DFT results

At the DFT (r2SCAN) level, F_Se in Zn4SeS3 [No. 215] (chemically ordered alloy) shows a fluorine Bader net charge at a total defect charge of +1 of -0.80 e and a fluorine Bader net charge at a total defect charge of -1 of -0.82 e. According to DFT (r2SCAN), F_i in Zn3MgSe4 [No. 215] (chemically ordered alloy) has a fluorine Bader net charge at a total defect charge of +1 of -0.85 e and a fluorine Bader net charge at a total defect charge of -1 of -0.89 e.